Simulation summary

Formula  Case  Theory  Remark  Result
amorphous SrTiO3  reaction Sr-O + HCl → Sr-Cl + H-O of one molecule with one Sr-O bond, at one 2.66 Å bond picked for a low transition state, with the attacked Sr bonded to 7 O, and the leaving O to 1 Ti and 3 Sr at angles of 81°, 107° and 136° to the bond  r2SCAN+rVV10  a learned potential made the glass; other bonds change too; the molecule falls apart with no barrier  ZPVE contribution to the reaction energy ΔEr (w.r.t. the gas-phase reactant and guest-free glass) 0.14 eV
4-atom indium cluster supported on monolayer PtSe2 in the 1T phase  lowest form found, unreacted with the surface  HSE06+D3(BJ)//r2SCAN+rVV10  the same calculation in r2SCAN+rVV10 missed its lab check  Eb/n relative to isolated adatoms (positive = attractive) 0.22 eV; average binding energy per atom of the supported cluster, free-atom reference (positive = bound) 2.05 eV; energy to split into supported clusters of 2 and 2 atoms 0.78 eV